Computed values

Crystal; Theory; Remark; Q = E_f + Em along [1-10] (E_f = 0 if no defect must form) [eV]; Q = E_f + Em along [11-2] (E_f = 0 if no defect must form) [eV]; Activation energy in the easiest direction minus the bulk value [eV]; Qgb,min − Q_bulk + E_seg [eV]
grain boundary diffusion of S along the Σ3(111)[1-10] symmetric tilt boundary of fcc Cu; PBEsol; the same calculation in r2SCAN missed its lab check; 1.61; 1.61; 0.00; -0.01